First-principles data

| Crystal | Symmetry | Case | Method | Result |
|---|---|---|---|---|
| T-YTaO4 | I41/a | (001) surface, ending in 2 O over YTa | r2SCAN | calculated gap at face 4.68 eV |
| rhombohedral In6TeO12 | R-3 | hydrogen interstitial (H(i)) | DD-RSH-CAM | transition level above valence band (+1/0) 3.93 eV; transition level below conduction band (+1/0) 0.01 eV |